Simulation summary

Task: estimate the r²SCAN with a full core hole result for an O atom (neighbours Ga at 1.83 Å (which has 4 O), Ga at 1.84 Å (4 O), Zn at 1.99 Å (4 O)) in low-density amorphous InGaZnO4 (4.75 g/cm³) (no defects, quench #1, broadening = 1 eV, energy calibrated to expt. ZnO peak) (remark: not checked against measurements; a learned potential made the glass).
Answer: X-ray absorption cross-section σ at O K-edge peak 1 of 2 1.25 Mb and peak absorption cross section at the oxygen K edge (2nd peak out of 2) 0.39 Mb